| formula | space group | system | theory | remark | result |
|---|---|---|---|---|---|
| o-HfO<sub>2</sub> | Pca2<sub>1</sub> | complex of an Al-on-Hf substitution and a vacancy on the O sublattice, charge 0, spin 1/2, on the O site with 4 Hf at a mean 2.18 Å, about C1 symmetry, nucleus: O with 3 Hf at 2.04 to 2.15 Å, 5.09 Å from the atom with the most spin | r²SCAN on HSE06 geometries | the electron may be partly the host's own; in a test radical the isotropic part was over 25% off the all-electron value | a<sub>iso</sub>(¹⁷O) -10.8 MHz; electron–nuclear dipolar coupling constant T for ¹⁷O (A∥ = A<sub>iso</sub> + 2T) -1.91 MHz |
| theta-Al<sub>2</sub>O<sub>3</sub> | - | complex of a N-on-O substitution and a vacancy on the Al sublattice, charge -3, spin 1/2, on the Al site with 4 O at a mean 1.77 Å and the O site with 3 Al at a mean 1.83 Å, about Cs symmetry, nucleus: O with 4 Al at 1.78 to 2.06 Å, 2.56 Å from the atom with the most spin | DD-PBE0 on HSE06 geometries | - | a<sub>iso</sub>(¹⁷O) -12.6 MHz; electron–nuclear dipolar coupling constant T for ¹⁷O (A∥ = A<sub>iso</sub> + 2T) -3.29 MHz; C<sub>Q</sub>(¹⁷O) -0.97 MHz; net unpaired spin inside the atomic Voronoi polyhedron 0.018 electrons |
| wurtzite ZnO | P6<sub>3</sub>mc | Pd-on-Zn substitution, charge -1, spin 1/2, about Cs symmetry, nucleus: O with 3 Zn at 1.90 to 1.91 Å, 2.61 Å from the atom with the most spin | HSE06 hybrid DFT | - | a<sub>iso</sub>(¹⁷O) -2.45 MHz; electron–nuclear dipolar coupling constant T for ¹⁷O (A∥ = A<sub>iso</sub> + 2T) -1.46 MHz; C<sub>Q</sub>(¹⁷O) 3.07 MHz; η<sub>Q</sub> 0.04; net unpaired spin inside the atomic Voronoi polyhedron 0.004 electrons; PAW-sphere p spin population of the atom 0.005 electrons |
| MgO | Fm-3m | complex of a Na-on-Mg substitution and a Na-on-Mg substitution, charge -1, spin 1/2, about C2v symmetry, nucleus: O with 4 Mg at 2.00 to 2.07 Å and 2 Na at 2.21 Å, 3.37 Å from the atom with the most spin | r²SCAN on HSE06 geometries | HSE06, which gave the structure, may spread the hole too far; in a test radical the isotropic part was over 25% off the all-electron value | a<sub>iso</sub>(¹⁷O) -6.74 MHz; electron–nuclear dipolar coupling constant T for ¹⁷O (A∥ = A<sub>iso</sub> + 2T) -10.2 MHz |
| ordered Hf<sub>0.5</sub>Zr<sub>0.5</sub>O<sub>2</sub> | Pc | complex of a W-on-Hf substitution and H at an interstitial site, polar orthorhombic phase, Hf and Zr in alternate (001) planes, charge 0, spin 1/2, about C1 symmetry, nucleus: O with 1 Hf at 2.10 Å, 1 H at 2.11 Å, 2 Zr at 2.15 to 2.26 Å and 1 W at 2.22 Å, 2.22 Å from the atom with the most spin | HSE06 hybrid DFT | - | a<sub>iso</sub>(¹⁷O) 4.97 MHz; electron–nuclear dipolar coupling constant T for ¹⁷O (A∥ = A<sub>iso</sub> + 2T) -2.40 MHz; C<sub>Q</sub>(¹⁷O) -3.53 MHz; η<sub>Q</sub> 0.32; net unpaired spin inside the atomic Voronoi polyhedron 0.015 electrons; site-projected net spin of s character (PAW sphere) -0.001 electrons |
| monoclinic ZrO2 | P21/c | La on Zr's site next to N on O's site, charge -1, spin 1/2, on the O site with 4 Zr at a mean 2.21 Å, about C1 symmetry, nucleus: O with 2 Zr at 1.98 to 2.07 Å and 1 La at 2.24 Å, 4.49 Å from the atom with the most spin | r²SCAN on HSE06 geometries | this charge is never the stable one; in a test radical the isotropic part was over 25% off the all-electron value | a<sub>iso</sub>(¹⁷O) -9.53 MHz; electron–nuclear dipolar coupling constant T for ¹⁷O (A∥ = A<sub>iso</sub> + 2T) -3.61 MHz |
| beta-Ga<sub>2</sub>O<sub>3</sub> | - | complex of a Si-on-Ga substitution and a Ti-on-Ga substitution, charge +1, spin 1/2, on the Ga site with 4 O at a mean 1.84 Å and the Ga site with 6 O at a mean 2.00 Å, about Cs symmetry, nucleus: O with 2 Ga at 1.85 Å and 1 Ti at 1.96 Å, 1.96 Å from the atom with the most spin | HSE06 hybrid DFT | - | a<sub>iso</sub>(¹⁷O) 4.08 MHz; electron–nuclear dipolar coupling constant T for ¹⁷O (A∥ = A<sub>iso</sub> + 2T) 0.54 MHz; C<sub>Q</sub>(¹⁷O) 5.15 MHz; η<sub>Q</sub> 0.49; net unpaired spin inside the atomic Voronoi polyhedron -0.004 electrons; site-projected net spin of s character (PAW sphere) -0.001 electrons |
| cubic Y<sub>2</sub>O<sub>3</sub> | - | Ca-on-Y substitution, charge 0, spin 1/2, on the Y site with 6 O at a mean 2.28 Å, about C1 symmetry, nucleus: O with 4 Y at 2.27 to 2.35 Å, 2.82 Å from the atom with the most spin | r²SCAN on HSE06 geometries | a lower, rearranged state exists; in a test radical the isotropic part was over 25% off the all-electron value | a<sub>iso</sub>(¹⁷O) -13.3 MHz; electron–nuclear dipolar coupling constant T for ¹⁷O (A∥ = A<sub>iso</sub> + 2T) -15.5 MHz |
| rutile GeO2 | P42/mnm | Al on Ge's site next to Ga on Ge's site, charge -1, spin 1/2, about Cs symmetry, nucleus: O with 3 Ge at 1.89 to 1.90 Å, 2.64 Å from the atom with the most spin, mean of 2 alike | PBEsol on HSE06 geometries | - | a<sub>iso</sub>(¹⁷O) -1.61 MHz; electron–nuclear dipolar coupling constant T for ¹⁷O (A∥ = A<sub>iso</sub> + 2T) -5.30 MHz; C<sub>Q</sub>(¹⁷O) 7.20 MHz; net unpaired spin inside the atomic Voronoi polyhedron 0.030 electrons |
| zircon-type HfSiO<sub>4</sub> | - | complex of a B-on-Si substitution and a B-on-Si substitution, charge -1, spin 1/2, about C1 symmetry, nucleus: O with 1 B at 1.44 Å and 2 Hf at 2.13 to 2.21 Å, 2.48 Å from the atom with the most spin | PBEsol on HSE06 geometries | this charge is never the stable one | a<sub>iso</sub>(¹⁷O) -3.74 MHz; electron–nuclear dipolar coupling constant T for ¹⁷O (A∥ = A<sub>iso</sub> + 2T) -16.4 MHz; C<sub>Q</sub>(¹⁷O) -2.65 MHz; net unpaired spin inside the atomic Voronoi polyhedron 0.105 electrons |
| antiferrodistortive SrTiO<sub>3</sub> | - | Tc-on-Ti substitution, charge +1, spin 1, about C1 symmetry, nucleus: O with 1 Tc at 1.97 Å, 1 Ti at 1.99 Å and 2 Sr at 2.69 to 2.70 Å, 1.97 Å from the atom with the most spin | HSE06 hybrid DFT | some of the distortion may be the host's own | a<sub>iso</sub>(¹⁷O) -1.68 MHz; electron–nuclear dipolar coupling constant T for ¹⁷O (A∥ = A<sub>iso</sub> + 2T) 4.43 MHz; C<sub>Q</sub>(¹⁷O) -3.62 MHz; η<sub>Q</sub> 0.01; net unpaired spin inside the atomic Voronoi polyhedron 0.109 electrons; site-projected net spin of s character (PAW sphere) 0.001 electrons |
| 3C-GaP | - | complex of an O-on-P substitution and a vacancy on the Ga sublattice, charge 0, spin 1, about C3v symmetry, nucleus: O with 3 Ga at 1.99 Å, part of the defect, 4.25 Å from the atom with the most spin | r²SCAN on HSE06 geometries | in a test radical the isotropic part was over 25% off the all-electron value | a<sub>iso</sub>(¹⁷O) 0.64 MHz; electron–nuclear dipolar coupling constant T for ¹⁷O (A∥ = A<sub>iso</sub> + 2T) 0.03 MHz |
| rutile SnO<sub>2</sub> | P4<sub>2</sub>/mnm | complex of a N-on-O substitution and a N-on-O substitution, charge 0, spin 1, about C2h symmetry, nucleus: O with 3 Sn at 2.04 to 2.08 Å, 2.66 Å from the atom with the most spin, mean of 2 alike | r²SCAN on HSE06 geometries | in a test radical the isotropic part was over 25% off the all-electron value | a<sub>iso</sub>(¹⁷O) 2.90 MHz; electron–nuclear dipolar coupling constant T for ¹⁷O (A∥ = A<sub>iso</sub> + 2T) -0.76 MHz |
| hexagonal La<sub>2</sub>O<sub>3</sub> | - | complex of a Sr-on-La substitution and H at an interstitial site, charge -1, spin 1/2, about Cs symmetry, nucleus: O with 4 La at 2.34 to 2.45 Å and 1 H at 2.50 Å, 2.5 Å from the atom with the most spin, mean of 3 alike | HSE06 hybrid DFT | this charge is never the stable one | a<sub>iso</sub>(¹⁷O) -10.6 MHz; electron–nuclear dipolar coupling constant T for ¹⁷O (A∥ = A<sub>iso</sub> + 2T) -8.62 MHz; C<sub>Q</sub>(¹⁷O) -0.47 MHz; η<sub>Q</sub> 0.54; net unpaired spin inside the atomic Voronoi polyhedron 0.047 electrons; site-projected net spin of s character (PAW sphere) 0.002 electrons |
| alpha-quartz SiO<sub>2</sub> | P3<sub>2</sub>21 | complex of a Ga-on-Si substitution and a S-on-O substitution, charge 0, spin 1/2, about C1 symmetry, nucleus: O with 2 Si at 1.62 Å, 3.35 Å from the atom with the most spin | r²SCAN on HSE06 geometries | in a test radical the isotropic part was over 25% off the all-electron value | a<sub>iso</sub>(¹⁷O) -5.79 MHz; electron–nuclear dipolar coupling constant T for ¹⁷O (A∥ = A<sub>iso</sub> + 2T) -1.78 MHz |